In experiments on LiF (NaCl type, Fm-3m), the cohesive energy is 4.42 eV per atom. In experiments on LiF (cubic, Fm-3m), the density is 2.64 g/cm³ (298 K). According to DFT (r2SCAN), LiF in Pnma has a ρ of 2.06 g/cc and a cohesive energy Ec of 4.33 eV per atom.
According to DFT (r2SCAN), Sn2Cl3F5 in C2/c has a ρ of 2.93 g/cc and a cohesive energy Ec of 3.54 eV per atom.
At the DFT (r2SCAN) level, MoPd2 in P2/m shows a ρ of 11.42 g/cc, an E_compound − E_competing phases of 55 meV per atom, a cohesive energy Ec of 4.63 eV per atom and a D(EF) of 0.74 per eV per atom.
As measured, GeO2 (rutile, P42/mnm) has a cohesive energy of 340.9 kcal/mol, or 4.928 eV per atom. As measured, GeO2 (α) has a density of 6.239 g/cm³. At the r²SCAN+rVV10 level, alpha-PbO2-type germanium oxide shows a ρ of 6.38 g/cc and a cohesive energy Ec of 5.12 eV per atom.
At the DFT (r2SCAN) level, CaZn3Al2 in P6/mmm shows a ρ of 4.51 g/cc, an E_compound − E_competing phases of 92 meV per atom, a cohesive energy Ec of 2.49 eV per atom and a D(EF) of 0.29 per eV per atom.
According to r²SCAN+rVV10, Cu5Ga3Te6I2 in I-43m has a ρ of 5.97 g/cc, an E_compound − E_competing phases of 12 meV per atom and a cohesive energy Ec of 3.27 eV per atom.
In the lab, Ta6S (C2/c) shows a density of 15.18 g/cm³ (X-ray density). According to DFT (r2SCAN), monoclinic Ta6S has a ρ of 15.14 g/cc, an E_compound − E_competing phases of -1 meV per atom, a cohesive energy Ec of 7.56 eV per atom and a D(EF) of 0.55 per eV per atom.
According to DFT (r2SCAN), TaNbAuC in R-3m has a ρ of 13.42 g/cc, an E_compound − E_competing phases of 8 meV per atom, a cohesive energy Ec of 6.85 eV per atom and a D(EF) of 0.58 per eV per atom.
According to r²SCAN+rVV10, InTa3S6 in R32 has a ρ of 6.79 g/cc, an E_compound − E_competing phases of 11 meV per atom, a cohesive energy Ec of 5.76 eV per atom and a D(EF) of 0.50 per eV per atom.
At the r²SCAN+rVV10 level, Ru2Ir3Pt2B5 in P3m1 shows a ρ of 15.06 g/cc, an E_compound − E_competing phases of 89 meV per atom, a cohesive energy Ec of 6.88 eV per atom and a D(EF) of 0.47 per eV per atom.
According to DFT (r2SCAN), Sr3GeO4(O2) in Pbcn has a ρ of 4.80 g/cc, an E_compound − E_competing phases of 30 meV per atom and a cohesive energy Ec of 5.15 eV per atom.
According to DFT (r2SCAN), CsZr4N5 in R-3m has a ρ of 6.65 g/cc, an E_compound − E_competing phases of 41 meV per atom, a cohesive energy Ec of 6.36 eV per atom and a D(EF) of 0.20 per eV per atom.
According to r²SCAN+rVV10, LuBiS3 in P2_13 has a ρ of 6.25 g/cc, an E_compound − E_competing phases of 70 meV per atom and a cohesive energy Ec of 4.57 eV per atom.
At the DFT (r2SCAN) level, Zr2Ge2SbTe in P4/nmm shows a ρ of 7.16 g/cc, an E_compound − E_competing phases of -2 meV per atom, a cohesive energy Ec of 4.77 eV per atom and a D(EF) of 0.22 per eV per atom.
According to DFT (r2SCAN), ScIr2Al in Fm-3m has a ρ of 12.72 g/cc, an E_compound − E_competing phases of -10 meV per atom, a cohesive energy Ec of 6.56 eV per atom and a D(EF) of 0.06 per eV per atom.
According to DFT (r2SCAN), K7SrAl8O15N in P-1 has a ρ of 3.03 g/cc, an E_compound − E_competing phases of 34 meV per atom and a cohesive energy Ec of 5.33 eV per atom.
According to DFT (r2SCAN), Sc3TiC2 in R-3m has a ρ of 3.47 g/cc, an E_compound − E_competing phases of 48 meV per atom, a cohesive energy Ec of 5.92 eV per atom and a D(EF) of 0.38 per eV per atom.
According to DFT (r2SCAN), FeGaSiO5 in Pnma has a ρ of 4.20 g/cc, an E_compound − E_competing phases of 50 meV per atom and a cohesive energy Ec of 5.56 eV per atom.
At the DFT (r2SCAN) level, Nd4O5Se in P-3m1 shows a ρ of 7.01 g/cc and an E_compound − E_competing phases of 13 meV per atom.
According to DFT (r2SCAN), LuNpS2 in R-3m has a ρ of 9.40 g/cc, an E_compound − E_competing phases of -16 meV per atom, a cohesive energy Ec of 5.73 eV per atom and a D(EF) of 0.51 per eV per atom.
At the r²SCAN+rVV10 level, V2WO8 in Cmcm shows a ρ of 4.93 g/cc, an E_compound − E_competing phases of 139 meV per atom and a cohesive energy Ec of 6.04 eV per atom.
At the DFT (r2SCAN) level, KSi3As3 in Pbam shows a ρ of 3.23 g/cc, an E_compound − E_competing phases of -53 meV per atom and a cohesive energy Ec of 3.69 eV per atom.
At the r²SCAN+rVV10 level, Ge2TeSe in R-3m shows a ρ of 6.08 g/cc, an E_compound − E_competing phases of 74 meV per atom and a cohesive energy Ec of 3.41 eV per atom.
According to r²SCAN+rVV10, Mg3CdS4 in I4/mmm has a ρ of 3.58 g/cc, an E_compound − E_competing phases of 31 meV per atom and a cohesive energy Ec of 3.82 eV per atom.